First-principles data

| compound | space group | system | theory | remark | result |
|---|---|---|---|---|---|
| hydroxylated bixbyite In2O3(111), with 3.4 bridging OH per nm² | - | reaction O-InMe2* + O → O-InOMe* + Me (ligand's substitution by a radical; following O-H* + InMe3 → O-InMe2* + CH4; the grafted In is bonded to one O and one OH of the surface), 1.78 nm² cell | r²SCAN+rVV10 | - | length of the new In-O bond in the product 2.02 Å |
| β-Si3N4 | - | boron–hafnium defect pair (BSi–HfSi), charge 0, spin 1/2, about Cs symmetry, nucleus: N with 3 Si at 1.75 to 1.76 Å, 2.82 Å from the atom with the most spin, mean of 2 alike | HSE | - | isotropic ¹⁴N hyperfine coupling a 6.27 MHz; axial ¹⁴N hyperfine coupling b (A∥ = a + 2b) 4.52 MHz; quadrupole coupling eQVzz/h of ¹⁴N -1.38 MHz; field-gradient asymmetry η 0.17; net spin on the atom (in its Voronoi cell) 0.078 electrons; net s spin on the atom (in its PAW sphere) 0.003 electrons |
| H2F3⁻-mediated Si–N bond breaking in the Si(OH)3-NHSi(OH)3 cluster model of silicon nitride in water | - | 3 further explicit waters, etchant at 1 mol/L, an alternative to the lowest path found, associative path | PBE0-D3(BJ)/SMD//B3LYP-D4 | this method missed its lab check; ωB97M-V's Si-N barriers are far below those from measured etch rates | Gibbs energy barrier at 25 °C (largest rise from the reactants or any minimum reached first) 44.6 kJ/mol |
| a-SiO2 with a free-OH surface coverage of 1.4 groups/nm² | - | etch step (*O)2SiF2 + HF(g) + H2O(g) → (*O)SiF3 + *OH + H2O(g) (HF breaking the Si-O back bond, with H2O as the proton's relay; once the site has reacted with 1 HF), at the Si that starts bonded to F at 1.58, F at 1.58, O at 1.59 and O at 1.60 Å, whose 1.60 Å bond breaks, 1.45 nm² cell | r²SCAN+rVV10 | one patch of a glass that a learned potential made; one site of one small amorphous model; the surface is metastable, as it has a lower form | length of the new Si-F bond in the product 1.57 Å; length of the new O-H bond in the product 0.96 Å |
| bare (010) surface of NiSi (space group Pnma, b < a and b < c) | - | I atom (in I2Ti; bonded to Ti, and to Ni of the surface; one of 2 alike) of reacted TiI4 (split into I2Ti (on Ni and Si), I (on Si) and I (on Ni)), coverage 0.89 per nm² | r²SCAN ΔSCF on r²SCAN+rVV10 geometries | not checked against measurements; the thin slab distorts; the surface is metastable, as it has a lower form; other products may be lower | core-level I 3d5/2 binding-energy shift (relative to I bonded to Ti in gaseous titanium tetraiodide, after adding the adsorbate-free surface's work function) -2.28 eV; initial-state part of the I 3d5/2 shift (relative to I bonded to Ti in gaseous titanium tetraiodide, after adding the adsorbate-free surface's work function) -0.18 eV; final-state (screening) part of the I 3d5/2 shift (relative to I bonded to Ti in gaseous titanium tetraiodide, after adding the adsorbate-free surface's work function) -2.10 eV |
| Si2H6 adsorbed on Ir(211) precovered with 12.8 F per nm² | - | 1.09 nm² cell | optB88-vdW//rev-vdW-DF2 | the same calculation in rev-vdW-DF2 missed its lab check on clean surfaces; the layer rearranges into a higher form than its reference, and a lower one may exist; a pose with a barely broken bond is lower; an adsorbed state may be short-lived; it may split as it lands | adsorption energy (negative if bound) -1.04 eV |
| (OH + H)/Si0.5Ge0.5(100) (Si–OH and Ge–H on each dimer, alternate sides of the row) | - | C atom (in C4F6; bonded to 2 F and C, and to Si of the surface) of reacted hexafluorobutadiene (inserted into a surface Ge-Si bond), coverage 0.82 per nm² | HSE06 ΔSCF on r²SCAN+rVV10 geometries | its lab check passed, but had no case like this; one random arrangement of the alloy; other products may be lower | core-level C 1s binding energy (from the vacuum level of the adsorbate-free surface, calibrated to one measured line) 293.33 eV |
| H elimination from adsorbed Si3H8 to adsorbed SiH3SiHSiH3 on Si-terminated IrSi(011) (lattice axes b < a < c) carrying 7.6 preadsorbed Si/nm² | - | 1.57 nm² cell | rev-vdW-DF2 | this method missed its lab check on clean surfaces' barriers; it binds differently on the clean surface; the clean surface's value is doubtful | energy of the transition state less that on the clean surface, both relative to the gas 0.12 eV |
| polar Pca2₁ ZrO2 containing Sc on 12.5% of cation sites together with compensating O-site vacancies on 3.12% of O sites | - | (001) film at 0% biaxial strain, one quasi-random Zr28Sc4O62 cell, single domain, axis 1 the long one and 3 along the polarization as counted from fluorite | DFT-LDA | not checked against measurements; the polar phase is strongly distorted | piezoelectric constant e31 4.02 C/m²; piezoelectric constant e32 -1.13 C/m²; piezoelectric constant e15 0.40 C/m²; piezoelectric constant e24 1.28 C/m² |
| amorphous SiO2 on amorphous InGaZnO4 | - | Ga atom (bonded to 4 O at 1.83 to 1.90 Å; 2.4 Å from the defect's centre; 6.0 Å into the amorphous InGaZnO4 from the other interface) at an O vacancy with added H (charge +3; 6.3 Å into the amorphous InGaZnO4 from the interface) in a stack | HSE06 ΔSCF | atoms' shifts narrowly missed their lab check; one small model of the interface; includes a wider rearrangement of the stack; an unsure alignment; atoms move off their sites; the passivant doesn't stay bonded at the defect | core-level Ga 2p binding-energy shift (relative to the same atom without the defect) 0.98 eV |
| amorphous Ga-Zn-O with Ga:Zn = 1:5 | - | Zn atom (bonded to 4 O; 2.15 Å from the defect) at an O vacancy holding two H (charge +2; as one H on metal and a hydroxyl; the missing O was bonded to 1 Ga and 3 Zn; nearest metals Ga at 1.7 Å, Zn at 2.1 Å, Zn at 2.1 Å, Zn at 2.3 Å and Zn at 3.4 Å) | r²SCAN | such values missed their lab check; a learned potential made the glass | quadrupole coupling C_Q of ⁶⁷Zn -26.4 MHz; field-gradient asymmetry η 0.57 |
| tetragonal Al2Cu | I4/mcm, No. 140 | tungsten atoms randomly occupying aluminum lattice sites, 2.9 per 100 lattice sites, or 4% of the Al sites | GGA-PBEsol | - | density 5.05 g/cm³; volume change from the perfect crystal with as many sites (uncertain by 0.5 points or more) -0.9 % |
| an α-In2Se3-type monolayer of Al2Se2Te (Se-Al-Se-Al-Te from the bottom) | - | relaxed from a polar start, fourfold metal below and sixfold above | r²SCAN | not checked against measurements | valence band maximum relative to the vacuum above -5.451 eV; conduction band minimum relative to the vacuum above -4.740 eV |
| reaction Co(tmeda)Cl2* → Co(CH3N(CH2)CH2CH2N(CH3)CH3)Cl2* + H* on Si-terminated CoSi2(111) precovered with 5.4 CH3 per nm² | - | 1.49 nm² cell, tmeda: tetramethylethylenediamine | harmonic transition-state theory on optB88-vdW//rev-vdW-DF2 | the same calculation in rev-vdW-DF2 missed its lab check on clean surfaces' barriers; the surface itself rearranges; any barrier to entering the layer is left out; may be too fast, as any rise to the separated fragments isn't counted | log10 of the reaction probability per collision from the gas (300 °C, if the layer doesn't block it) 0.0 |
| low-density amorphous InGaZnO4 (5.24 g/cm³) | - | O atom (bonded to 2 Ga and 1 Zn; 3.08 Å from the defect) at an O vacancy with one H 2.5 Å away (charge -1; as H on metal; the missing O was bonded to 2 In and 2 Zn; the metals nearest to the vacant site are In at 1.7 Å, Zn at 1.8 Å, In at 2.1 Å, Zn at 2.3 Å and Ga at 3.4 Å) | HSE06 on r²SCAN geometries | such values missed their lab check; a learned potential made the glass; it may ionize in a larger cell; metals trap two of the electrons, and in HSE06 such forms are almost never as stable as charge +1 | quadrupole coupling C_Q of ¹⁷O 5.40 MHz |
| HCHO adsorbed on Si/Ti-terminated Ti5Si3(0001) | - | - | rev-vdW-DF2 | this method missed its lab check; the program warned about an electronic state | adsorption energy (negative if bound) -3.16 eV; formation energy (against CH4(g), H2O(g) and H2(g)) -0.83 eV |
| 4H-SiC | - | phosphorus-on-silicon substitution complexed with a vanadium-on-silicon substitution, in its lowest form at each charge | DD-r²SCAN | the pair may not be bound; not checked against measurements | relaxation volume (charge +2, Fermi level at the valence band top) -0.4 Å³; relaxation volume (charge +2, Fermi level at the conduction band bottom) 0.5 Å³; slope of the formation energy with tensile biaxial strain in the (001) plane (charge +2, Fermi level at the valence band top) -93 meV/%; slope of the formation energy with tensile strain under uniaxial stress along [100] (charge +2, Fermi level at the valence band top, minimum over orientations) -53 meV/%; slope of the formation energy with tensile strain under uniaxial stress along [100] (charge +2, Fermi level at the valence band top, maximum over orientations) -25 meV/% |
| SiO2 (nitrided) on SiC (4H polytype, polar planes) | - | Si atom (bonded to 2 O at 1.57 to 1.60 Å, 1 H at 1.64 Å and 1 N at 1.66 Å; 3.0 Å from the defect's centre; 1.4 Å into the amorphous SiO2 from the interface at the Si face (0001) of 4H-SiC) at an O vacancy (charge +1; spin moment 1 μB; 2.0 Å into the amorphous SiO2 from the interface at the Si face (0001) of 4H-SiC) in a stack | HSE | one small model of the interface; atoms move off their sites; the carrier is trapped on other atoms nearby | intrinsic-atomic-orbital (IAO) charge of Si (ground state) 1.63 e |
| Si3Ge (P-4m2) with N on 2.08% of the Ge sites (2.5×10²⁰ cm⁻³) | - | ordered alloy, periodic array of neutral dopants, at the undoped r2SCAN lattice, site symmetry m, no spin-orbit coupling | LAK on r²SCAN geometries | not checked against measurements; another form is close in energy, and other methods may prefer it | shift on doping of the lowest level into which the valence band edge splits (majority spin) -0.028 eV; spectral weight of the lowest level into which the valence band edge splits (majority spin) 63 %; shift on doping of the second-lowest level into which the valence band edge splits (majority spin) 0.045 eV; spectral weight of the second-lowest level into which the valence band edge splits (majority spin) 31 % |
| Ge | - | silicon–hydrogen defect pair (Si_Ge–H_i), at the measured lattice, charge 0, spin 1/2, about C3v symmetry, nucleus: Ge with 4 Ge at 2.43 to 2.45 Å, 3.71 Å from the atom with the most spin, mean of 3 alike | r²SCAN on HSE06 geometries | this charge is never the stable one; probably depends on the cell's size; the isotropic part lacks core polarization | isotropic ⁷³Ge hyperfine coupling a -14.7 MHz; axial ⁷³Ge hyperfine coupling b (A∥ = a + 2b) 0.35 MHz |
| the reaction Al(CH3)Cl2* → AlCl2* + CH3* on Rh(100) | - | - | harmonic transition-state theory on RPBE//rev-vdW-DF2 | the saddle is mainly another motion than the bond's breaking | log10 of the forward rate constant in s⁻¹ (200 °C) 11.0; log10 of the forward rate constant in s⁻¹ (300 °C) 11.2; log10 of the forward rate constant in s⁻¹ (400 °C) 11.3; log10 of the backward rate constant in s⁻¹ (300 °C, per site at unit coverages) 9.2; log10 of the reaction probability per collision from the gas (300 °C) 0.0 |
| O vacancy with added N near the amorphous Al2O3/amorphous InGaZn4O7 interface | - | 2.2 Å into the amorphous InGaZn4O7 from interface 1 | HISS | one site in one model; a metastable level in HSE06; the defect moves or rebonds away from this site; includes a wider rearrangement of the stack; the same calculation in HSE06 missed its lab check | transition level above valence band of amorphous InGaZn4O7 (+4/+3) 2.40 eV |
| interstitial Si near the interface of Si4O5N2 on Si(001) | - | 1.2 Å into the Si from interface 1, bonded to 1 N + 1 O + 1 Si at charge +2, bonded to 1 N + 3 Si at charge 0 | HSE | one site in one model; a metastable level; this method missed its lab check | transition level above valence band of amorphous Si4O5N2 (+1/0) 2.80 eV; transition level below conduction band of amorphous Si4O5N2 (+1/0) 3.20 eV |
| reaction Si2H6* → 2 SiH3* on Co/Si-terminated CoSi(100) precovered with 1.9 (Cp) per nm² | - | 1.56 nm² cell | harmonic transition-state theory on r²SCAN+rVV10//rev-vdW-DF2 | the same calculation in rev-vdW-DF2 missed its lab check on clean surfaces' barriers; it may split as it lands; the slab's lower magnetic state isn't used | log10 of the forward rate constant in s⁻¹ (200 °C) 6.2; log10 of the forward rate constant in s⁻¹ (300 °C) 7.3; log10 of the forward rate constant in s⁻¹ (400 °C) 8.1 |